Calculated properties

Task: estimate the LDA (VWN) result for SbAl2P3 (P3m1).
Answer: density of states within about 0.2 eV of the Fermi level 0.294 states/eV per atom